Crystal  Space group  Method  E_f [eV per atom]
Pr2Ti2O5S2  I4/mmm  HSE06  -3.03
Sr2CaPd3O6  Fmmm  r2SCAN  -1.84
monoclinic CdCu2GeSTe3  Cm, no. 8  r2SCAN  -0.28
Ge2Se3  R-3m  HSE06+D3  -0.22